{"formula": "Ca2HfZrO6", "sg": "P21/c", "case": "La_Ca", "xc": "r2SCAN with HSE06 band edges", "remark": "further charges may be stable", "unpaired electron count at charge +1": 0.00, "unpaired electron count at charge 0": 1}
{"formula": "sulvanite Cu3VS4", "case": "vanadium on the copper site", "xc": "r2SCAN with HSE06 band edges", "unpaired electron count at charge +1": 3, "unpaired electron count at charge 0": 2, "unpaired electron count at charge -1": 1}